1. orthorhombic IF3 (iodine(III) fluoride) in No. 36: rVV10 mean atomic volume 17.3 Å3/atom
2. Li4CuNCl2 in Immm: PBEsol (remark: doubtful) average high-frequency dielectric constant 4.548, long-wavelength index of refraction (isotropic average) 2.133
3. monoclinic AuPO4 (gold(III) phosphate) in No. 15: DSH+SOC computed smallest valence-to-conduction band gap at the same k-point 5.320 eV
4. orthorhombic Sr2Mg3O5 (strontium magnesium oxide) in No. 71, +0.8% uniaxial strain along [001]: rVV10 strain-induced change in total energy 0.405 meV/atom, applied uniaxial stress (σ > 0 for tension) 1.397 GPa
5. Sc8Zr2MgZn in I4/mmm: MS-PBEl (remark: doubtful: it includes the strain energy of another functional's geometry) E_form -0.03 eV per atom
6. orthorhombic ordered WSi0.5Ge0.5 in No. 65: LDA mean atomic volume 14.6 Å3/atom
7. cubic Mn-Co-Sn compound MnCo2Sn in No. 225, -3% uniaxial strain along [110]: PBEsol+DMFT maximum dynamically screened moment of a d shell in the paramagnetic state 3.522 Bohr magnetons, maximum equal-time d-shell moment 3.678 Bohr magnetons
8. trigonal BiCaAsO6 in No. 149: PBEsol (remark: without LO-TO splitting) highest-frequency Γ mode without LO–TO splitting 639 1/cm
9. monoclinic ZrNbVN3 (zirconium niobium vanadium nitride) in No. 8: r2SCAN+SOC computed electronic band gap 0.00 eV
10. tetragonal ordered CsK0.5Rb0.5Se in No. 115: r2SCAN (remark: doubtful) orientationally averaged effective hole mass (harmonic average) 2.302 mₑ
11. monoclinic Cu-Ag-In compound Cu3AgIn in No. 8: PBEsol electronic density of states near the Fermi level (within about 0.4 eV) 0.288 states/eV per atom, G_VRH 27.49 GPa, Young's modulus E in the Hill approximation 76.98 GPa, maximum zone-centre phonon frequency ω_max of the modelled cell 197.9 1/cm, mixing enthalpy with respect to I4/m Ag4In and I4/m Cu4In 44.97 meV/atom, Voigt-Reuss-Hill Poisson ratio ν_VRH 0.400
12. monoclinic SnAu2MgSSe3 in No. 8: optB88-vdW E_form -0.41 eV per atom
13. Li2Al2TeSe3 in C2: HSE06 ρ_calc 3.624 g/cm^3, mean NN distance 2.465 Å, cell length a 12.42 Å, unit cell dimension b 5.941 Å, unit-cell parameter c 6.058 Å, conventional-cell β 117.6 degrees
14. ZrGaZn2 in I4/mmm: HSE06 elastic constant C13 65.02 GPa, elastic constant C33 114.5 GPa, elastic constant C44 25.12 GPa, Voigt-Reuss-Hill Poisson ratio ν_VRH 0.316, longitudinal wave velocity of the polycrystalline aggregate 4.556 km s⁻¹, speed of sound (shear waves, polycrystal) 2.364 km s⁻¹
15. tetragonal MgBa2Te2I2 in No. 139: LAK conduction-band effective mass 0.34 mₑ
16. YCuSnSe2S in Cc, +2.4% biaxial strain in the (100) plane: HSE06 computed smallest valence-to-conduction band gap at the same k-point 2.172 eV